Compound; Space group; Case; Method; Remark; Result
h-boron nitride; #194; aluminum-beryllium pair (Al_B–Be_B), at the measured lattice, charge +1, spin 1, about C1 symmetry, nucleus: Al with 4 N at 1.77 to 2.01 Å, part of the defect, 1.79 Å from the atom with the most spin; PBEsol on HSE06 geometries; -; "quadrupole coupling constant CQ(²⁷Al) 8.95 MHz; net unpaired spin inside the atomic Voronoi polyhedron 0.008 electrons"
gallium(III) arsenide; #216; C substituting for As at the Ga-core vacancy-type Frank partial dislocation, 1/3⟨111⟩ partial dislocation, line along ⟨110⟩, fault in the (111) plane, core configuration of lowest energy found, periodic images of the defect 16.0 Å apart along the line; HSE06 on r²SCAN geometries; "not checked against measurements; includes the potential of a charged line, which depends on the cell"; charge transition level ε(+1/-1) at the dislocation core, relative to the bulk VBM 0.47 eV
Mo; Im-3m; Cr on Mo's site at the 1/2⟨111⟩ 71° mixed dislocation, Burgers vector 1/2⟨111⟩, line along ⟨111⟩, glide plane (110), one defect per 8.1 Å of line; RPBE on PBEsol geometries; the same calculation in r2SCAN missed its lab check in other metals; Eb to the dislocation, positive if attractive 0.65 eV
Al; Fm-3m; Na on Al's site; PBEsol on r²SCAN geometries; not checked against measurements; solution energy of Na relative to bulk Na 0.98 eV
amorphous In-Zn oxide (In:Zn = 1:3); -; "In atom (with a share of the trapped electrons; neighbours O at 2.14, 2.18, 2.26 and 2.41 Å; nearest metal In at 2.93 Å; 2.09 Å from the defect) at an O vacancy (charge 0; the missing O was bonded to 2 In and 1 Zn; nearest metals In at 2.0 Å, In at 2.1 Å, Zn at 2.6 Å, Zn at 2.8 Å and Zn at 3.4 Å)"; DFT-r2SCAN; "not checked against measurements; a learned potential made the glass; it may ionize in a larger cell; with the core hole its sign may differ"; "initial-state In 1s binding energy relative to the average for indium in the defect-free film 0.37 eV; In 1s binding energy shift in the initial-state approximation, relative to the same atom without the defect 0.21 eV"
a-Ga-Zn-O (cation ratio Ga:Zn = 5:1); -; "Ga atom (with a share of the trapped electrons; neighbours O at 1.88, 1.91 and 1.96 Å; nearest metal Zn at 2.36 Å; 3.47 Å from the defect) at interstitial H (charge -1; as a hydroxyl; nearest metals Zn at 2.2 Å, Ga at 2.6 Å, Ga at 2.7 Å, Ga at 2.8 Å and Ga at 2.9 Å)"; DFT-r2SCAN; "a learned potential made the glass; metals trap two of the electrons; includes a lasting rearrangement of the glass"; ns(defect) − ns(no defect) within the same atom's sphere 0.15
cubic Y2O3; Ia-3; Ge on Y's site next to Zr on Y's site, charge 0, on the Y site with 6 O at 2.28 Å and the Y site with 6 O at 2.25 to 2.33 Å, atom: Ge with 3 O at 2.00 to 2.06 Å, part of the defect; HSE06 ΔSCF on r²SCAN geometries; such values missed their lab check; Ge 2p XPS chemical shift vs. Ge on the Y site (q = +1) -1.57 eV
β-Si3N4; P63/m; P on Si's site next to Ti on Si's site, charge -2, spin 1/2, about C1 symmetry, nucleus: Si with 4 N at 1.69 to 1.76 Å, 3.02 Å from the atom with the most spin; DFT-HSE06; the isotropic part lacks core polarization; "A_iso(²⁹Si) -15.8 MHz; ²⁹Si anisotropic hyperfine parameter b (with A∥ = a + 2b) -0.72 MHz"
S diffusion toward the bulk at the Si-terminated CoSi2(111) surface; -; S coverage 2.0 atoms/nm², from the most stable surface site to the most stable subsurface site up to 2.58 Å deep; r²SCAN+rVV10 on rescaled rev-vdW-DF2 geometries; "not checked against measurements; the thin clean slab is slightly more stable with its upper planes slid; a lower route may have been missed; the saddle leads to a state with a displaced host atom"; overall activation barrier Ea (not ZPE-corrected) 5.02 eV
amorphous In-Ga-Zn oxide (In:Ga:Zn = 3:2:1); -; "O atom (bonded to 1 Ga and 2 Zn; 2.96 Å from the defect) at interstitial H (charge -1; as a hydroxyl; nearest metals Zn at 2.2 Å, Zn at 2.4 Å, Zn at 2.5 Å, In at 3.0 Å and In at 3.1 Å)"; DFT-r2SCAN; "not checked against measurements; a learned potential made the glass; the structure isn't a minimum in HSE06; it may ionize in a larger cell; metals trap two of the electrons, and in HSE06 such forms are almost never as stable as charge +1; without the cell's charged background, about 0.2 eV higher per unit of positive charge; with the core hole its sign may differ"; "initial-state O 1s binding energy relative to the average for oxygen in the defect-free film -0.17 eV; O 1s binding energy shift in the initial-state approximation, relative to the same atom without the defect 0.06 eV"
heavily doped BAs (F-43m) with 1.56% substitution of As by C ([C] = 5.7×10²⁰ cm⁻³); -; r2SCAN cell size and shape kept as before doping, periodically spaced neutral dopants, local point group -43m; DFT-r2SCAN; not checked against measurements; "average bond length around C 1.729 angstrom; shift of C away from its nominal lattice site 0.00 angstrom; mean nearest-neighbour distance at the substitution site in the pristine host 2.072 angstrom"
zinc-blende ZnTe; -; gadolinium replacing zinc (Gd_Zn); r²SCAN+rVV10; -; "net atomic charge of Gd from Bader analysis, defect charge state +1 1.71 e; net atomic charge of Gd from Bader analysis, defect charge state -1 1.59 e"